First-principles data

| Crystal | System | Functional | Remark | Formation energy, charge state 0 [eV] |
|---|---|---|---|---|
| interstitial oxygen near the interface between Si$_4$O$_5$N$_2$ and Si(001) | 2.3 Å into the Si from interface 1, bonded to 2 Si at charge 0, Fermi level at the VBM of Si, against O2 molecules | DFT (r2SCAN) | one site in one model; not checked against measurements | -3.25 |